Simulation summary

| Crystal | Symmetry | Case | Theory | Remark | Result |
|---|---|---|---|---|---|
| vacuum-separated HfO₂ (100) slab containing 6 cation planes and constructed from the non-centrosymmetric orthorhombic structure (space group Pca2_1) | - | polar axis c, 1×2 cell, bare, doped with 1 Si for Hf per 51 Å² cell, dopants in the second cation layer | one-shot HSE06 on r²SCAN+rVV10 orbitals and geometries | not checked against measurements; the doped film is only metastable; the k-mesh can miss a band edge | ionisation energy (face near the dopants) 8.25 eV; ionisation energy (far face) 8.45 eV; electron affinity (face near the dopants) 2.70 eV; electron affinity (far face) 2.90 eV; theoretical band gap (counting any surface states) 5.55 eV |
| Ru(0001) (clean) | - | band of the wag of NH2 bonded to N and Ru (one mode per cell) at the reacting site after the step N2H4 → NHNH2* + H* (N2H4 dissociates at a bond to H), 1.0 nm² surface cell | r²SCAN+rVV10 | not checked against measurements; the product may have lower forms | infrared intensity (per cell, field normal to the surface) 22 km/mol |
| corundum (Al₂O₃) | - | complex of a Cl atom occupying an O lattice site and an interstitial H atom, charge +1, spin 1/2, about C1 symmetry, nucleus: O with 4 Al at 1.86 to 2.00 Å and 1 H at 2.04 Å, 2.04 Å from the atom with the most spin, mean of 2 alike | DD-PBE0 on HSE06 geometries | this charge is never the stable one | isotropic ¹⁷O hyperfine coupling a -42.5 MHz; axial ¹⁷O hyperfine coupling b (A∥ = a + 2b) -10.2 MHz; quadrupole coupling eQVzz/h of ¹⁷O 2.21 MHz; net spin on the atom (in its Voronoi cell) 0.056 electrons |
| the gas-phase dissociation ZrCl3(NMe2) → ZrCl3 + NMe2 | - | - | B2GP-PLYP-D3(BJ)//ωB97X-D3(BJ) | not checked against measurements | bond dissociation energy at 0 K 4.00 eV |
| adsorbed W monomer on Si(100)-(2×1) with one H at each end of every surface dimer | - | surface reaction allowed | rev-vdW-DF2 | the same calculation in r2SCAN+rVV10 missed its lab check; an atom lies within the surface; it reacts with the surface, and a lower structure may well be missing | binding energy against the free atom (positive if bound) 4.53 eV |
| Ta₂O₅ with an amorphous structure | - | reaction Ta-O + HF → Ta-F + H-O of one molecule with one Ta-O bond, attack on the Ta of an TaO5 unit at one 2.01 Å bond chosen for a low saddle point, leaving O shared by 3 Ta at 100° and 141° to that bond | r²SCAN+rVV10 | this method missed its lab check on reaction energies; a learned potential made the glass; the search is unsure in glasses with a metal; the attacked bond doesn't fully break | reaction energy (from the free gas and the empty glass, negative if favourable) -0.69 eV |
| single gas-phase pair of neutral H and Ga atoms | - | for the lowest-energy unrestricted determinant found | scalar-relativistic r²SCAN | - | expectation value of S² (0.6 Å apart) 2.00; expectation value of S² (0.7 Å apart) 0.00; expectation value of S² (0.8 Å apart) 0.00; expectation value of S² (0.9 Å apart) 0.00; expectation value of S² (1 Å apart) 0.00; expectation value of S² (1.1 Å apart) 0.00 |
| unsupported (011) nanosheet comprising 8 cationic layers of m-ZrO₂ (P21/c) | - | 4 H₂O adsorbed on each surface per 38 Å² cell | one-shot HSE06 on r²SCAN+rVV10 orbitals and geometries | not checked against measurements; some molecules are loosely bound and turn easily; sensitive to the arrangement of H | change in ionisation energy from the bare film (from the bulk band edge, mean of both faces) -0.95 eV |
| vacuum-separated Hf₀.₅Zr₀.₅O₂ (100) slab containing 4 cation planes and constructed from the non-centrosymmetric orthorhombic structure (space group Pca2_1) | - | 2 H₂O adsorbed for every 26 Å² of each face, alternately stacked Hf and Zr planes, polar direction parallel to c | r²SCAN+rVV10 | this method missed its lab check | surface energy (mean of both faces, relative to the crystal and free H2O at 0 K) -0.05 J/m²; energy change from the bare film (per H2O taken up, negative if favorable) -1.493 eV |
| Si interstitial inside the layer of free-standing monolayer 2H-MoSe₂ | - | - | dielectric-dependent range-separated hybrid r²SCAN | a charge is only barely stable | most stable charge with Fermi level in mid gap 0.00 e; highest stable charge 1 e; lowest stable charge -1 e |
| HfO₂ on the In-terminated (001) face of InAs | - | mean line of the regular In atoms inside the InAs in a stack | r²SCAN ΔSCF on HSE06 geometries | one small model of the interface | difference of the In 3d binding energy from that of gaseous InCl3 (the solid's counted from the valence band maximum of InAs, and the gas's from the vacuum level) -9.28 eV |
| rhombohedral Li1 Nb1 O3 | #161 | LiNbO₃ prototype, uniaxial deformation normal to the (0001) plane, zero transverse strain | r2SCAN | - | longitudinal modulus (at small strain) 242 GPa |